{"compound": "SrPdNiAl5", "space_group": "Imm2, orthorhombic", "method": "r2SCAN+rVV10", "calculated E_gap [eV]": 0.00}
{"compound": "Lu3NiAl3Ge2", "space_group": "P-62m, hexagonal", "system": "fixed Y3NiAl3Ge2 cell", "method": "PBEsol+DMFT", "largest long-lived d-shell local moment in the paramagnetic state [Bohr magnetons]": 0.070, "maximum equal-time d-shell moment [Bohr magnetons]": 1.003, "quasiparticle mass renormalization": 1.062}